Calculated properties

Within rev-vdW-DF2, CH$_3$C(O)$_2$CHC(CH$_2$)O* + O* → CH$_3$C(O)$_2$CHC(CH)O* + OH* on Rh(100) is found to have a C-H distance in the transition state (breaking bond) of 1.50 Å, a H-O distance in the transition state (forming bond) of 1.16 Å, a magnitude of the transition state's imaginary frequency (rigid slab) of 1197 cm-1, a net Bader charge on the adsorbate in the transition state of -1.90 e and a zero-point correction to the forward barrier of -0.15 eV.
the formation of Ir(CH$_3$C(O)CHC(CH$_2$)O)(acac)* and H* from Ir(acac)2* on Ir(100) (acac: acetylacetonate) was studied in rev-vdW-DF2 (remark: the barrier may be far too high, as the path may not begin at the reactant's lowest pose), where its C-H distance in the transition state (breaking bond) equals 1.29 Å, its magnitude of the transition state's imaginary frequency (rigid slab) equals 288 cm-1, its net Bader charge on the adsorbate in the transition state equals -0.20 e and its zero-point correction to the forward barrier equals -0.03 eV.
Within rev-vdW-DF2, the reaction Zr(Cp)* → Zr(cyclo[CCHCHCHCH])* + H* on Al-terminated D023-ZrAl3(110) is found to have a C-H distance in the transition state (breaking bond) of 1.61 Å, a magnitude of the transition state's imaginary frequency (rigid slab) of 1204 cm-1, a net Bader charge on the adsorbate in the transition state of -0.42 e and a zero-point correction to the forward barrier of -0.20 eV.
the dissociation of adsorbed CH$_3$CH(CH$_3$)OH into adsorbed CH$_3$C(CH$_3$)OH and H on Br-precovered Mo(110) (5.3 Br atoms per nm²) (1.12 nm² of surface per periodic cell) was studied in rev-vdW-DF2 (remark: the layer rearranges into a higher form than its reference, and a lower one may exist), where its C-H distance in the transition state (breaking bond) equals 1.72 Å, its magnitude of the transition state's imaginary frequency (rigid slab) equals 776 cm-1, its net Bader charge on the adsorbate in the transition state equals -0.29 e and its zero-point correction to the forward barrier equals -0.21 eV.